First-principles data

HSE06 predicts that a neutral H interstitial in Pd9Cu2Zn (P4/mmm) (48-atom cell) has a density of states within about 0.4 eV of the Fermi level of 0.641 states/eV per atom.

AM05 predicts that TiTa2Si2 (P4/mbm) has a density of states within about 0.4 eV of the Fermi level of 0.361 states/eV per atom.

r2SCAN+rVV10 gives a neutral carbon antisite on the germanium site (CGe) in Cr3GeC (Cmcm) (calculated in a cell of 30 atoms) (remark: doubtful) a density of states within about 0.4 eV of the Fermi level of 0.676 states/eV per atom, a spin polarisation near the Fermi level of 21.12 %, a net spin moment of the cell of 21.69 μB and a largest spin moment on one atom of 2.184 μB.

r2SCAN-L predicts that silver-site mercury (HgAg) in Au6Ag2Zn3 (C2/m) (1/6 substitution) has a density of states within about 0.4 eV of the Fermi level of 0.251 states/eV per atom.

HSE06 gives germanium-site antimony (SbGe) in TaGe2 (P3_212) (1/18 substitution) a density of states within about 0.4 eV of the Fermi level of 0.260 states/eV per atom.

BEEF-vdW gives nitrogen-site oxygen (ON) (site 1 of 4) in ordered Hf0.125Zr0.875N (P-6m2) (with 12.5% oxygen) a density of states within about 0.4 eV of the Fermi level of 0.305 states/eV per atom.

BEEF-vdW gives Co2AlGa3 (Pn-3m) a density of states within about 0.4 eV of the Fermi level of 0.646 states/eV per atom and an energy of mixing from CoAl2 and CoGa2 in the Fm-3m structure of -1.006 meV/atom.

HSE06 predicts that a neutral nickel-site vacancy (VNi) in Sr2NiCu (R3m) (calculated in a cell of 28 atoms) has a density of states within about 0.4 eV of the Fermi level of 0.532 states/eV per atom.

r²SCAN predicts that ordered LaCuAs0.75P0.25 (Imm2) has a density of states within about 0.4 eV of the Fermi level of 0.584 states/eV per atom and an energy of mixing from LaCuP and LaCuAs in the P63/mmc structure of 2.369 meV/atom.

LDA predicts that a neutral Ni interstitial in NiZnAs (P4/nmm) (24-atom cell) has a density of states within about 0.4 eV of the Fermi level of 0.471 states/eV per atom.

r²SCAN predicts that Mg9Zr3Zn2Cu22 (Cm) (dopants close together) has a density of states within about 0.4 eV of the Fermi level of 0.389 states/eV per atom and an interaction energy of the pair (negative for attraction) of 0.101 eV.

PBEsol gives a neutral titanium-site vacancy (VTi) (site 1 of 2) in TiMoC (R3m) (calculated in a cell of 24 atoms) a density of states within about 0.4 eV of the Fermi level of 0.723 states/eV per atom.

LDA predicts that a neutral tantalum-site vacancy (VTa) in Zr3TaSi2 (Fmm2) (calculated in a cell of 36 atoms) has a density of states within about 0.4 eV of the Fermi level of 0.590 states/eV per atom.

BEEF-vdW gives LaRh3B2 (P6/mmm) a density of states within about 0.4 eV of the Fermi level of 0.461 states/eV per atom.

optB88-vdW predicts that a neutral hafnium antisite on the vanadium site (Hf_V) (site 1 of 4) in HfV8W3 (P3m1) (calculated in a cell of 36 atoms) has a density of states within about 0.4 eV of the Fermi level of 0.784 states/eV per atom.

PBEsol gives CaY2HfP4 (P2/m) a density of states within about 0.4 eV of the Fermi level of 0.163 states/eV per atom.

HSE06 gives a neutral hafnium-site vacancy (v_Hf) in ordered Hf0.5Zr0.5V2 (F-43m) (calculated in a cell of 24 atoms) a density of states within about 0.4 eV of the Fermi level of 0.930 states/eV per atom.

r2SCAN+rVV10 gives Ni substituting for Zn (site 4 of 4) in Ir3Zn7 (P-1) (1 in 21) a density of states within about 0.4 eV of the Fermi level of 0.305 states/eV per atom.

LAK gives A15 V3Ir a density of states within about 0.4 eV of the Fermi level of 0.647 states/eV per atom.

r²SCAN gives Co2Ni3Si10 (I4/mmm) a density of states within about 0.4 eV of the Fermi level of 0.155 states/eV per atom.

r2SCAN+rVV10 predicts that a neutral S-on-Pt antisite (site 4 of 4) in Pt4SSe5Te2 (P1) (24-atom cell) has a density of states within about 0.4 eV of the Fermi level of 0.262 states/eV per atom.

LDA gives AgGa6 (P4/mmm) a density of states within about 0.4 eV of the Fermi level of 0.352 states/eV per atom.

r2SCAN-L gives MoSnSe4 (Pmmn) a density of states within about 0.4 eV of the Fermi level of 0.479 states/eV per atom.

PBEsol gives zirconium-site tantalum (TaZr) in ZrRu3C (Pm-3m) (1/8 substitution) a density of states within about 0.4 eV of the Fermi level of 0.331 states/eV per atom.

r2SCAN+D3(BJ)-ATM predicts that Hf6C5O (C2/m) has a density of states within about 0.4 eV of the Fermi level of 0.183 states/eV per atom.

r²SCAN gives a neutral gallium-site vacancy (VGa) in Ba5Au2Ga (I4/mcm) (calculated in a cell of 32 atoms) a density of states within about 0.4 eV of the Fermi level of 1.016 states/eV per atom.

HSE06 gives a neutral zinc-site vacancy (VZn) (next to 6 Sc, 3 Zn and 2 Zr) in Sc2Zr3Zn2 (R3m) (calculated in a cell of 28 atoms) a density of states within about 0.4 eV of the Fermi level of 0.583 states/eV per atom.

r²SCAN gives a neutral In vacancy in AgAu2InSb2 (P-4m2) (24-atom cell) a density of states within about 0.4 eV of the Fermi level of 0.354 states/eV per atom.

PBEsol predicts that CuZnCr4S8 (I-4m2) has a density of states within about 0.4 eV of the Fermi level of 0.333 states/eV per atom, a spin polarisation near the Fermi level of 84.25 % and a largest spin moment on one atom of 2.617 μB.

GAM gives a neutral copper antisite on the titanium site (CuTi) (site 2 of 3) in Ti5CuAl4 (P4/mmm) (calculated in a cell of 40 atoms) a density of states within about 0.4 eV of the Fermi level of 0.915 states/eV per atom.

LDA gives Ba2Au3Si (Pmm2) a density of states within about 0.4 eV of the Fermi level of 0.571 states/eV per atom.

SCAN+rVV10 gives arsenic-site bismuth (BiAs) (site 1 of 3) in La2RhCo3As4 (C222) (1/12 substitution) (remark: doubtful) a density of states within about 0.4 eV of the Fermi level of 0.586 states/eV per atom, a spin polarisation near the Fermi level of -1.87 %, a net spin moment of the cell of 3.549 μB and a largest spin moment on one atom of 1.480 μB.